Q: What does HSE06 give for Nb on Si's site in diamond cubic Si (Fd-3m) (charge -1, spin 1, about Td symmetry, nucleus: Nb with 4 Si at 2.50 Å, part of the defect and with the most spin) (remark: transition-metal guests' couplings missed their lab check; much of the isotropic part may be the PAW potential's error; the PAW potential put a test molecule's isotropic part far off; the orbital term is left out, and may be large)?
A: The smallest-magnitude principal value of the ⁹³Nb hyperfine tensor is -32.6 MHz, the principal component of A(⁹³Nb) with the second-largest absolute value is -32.6 MHz, the largest-magnitude ⁹³Nb A-tensor eigenvalue is -32.6 MHz and the A_iso,core(⁹³Nb) is -28.0 MHz.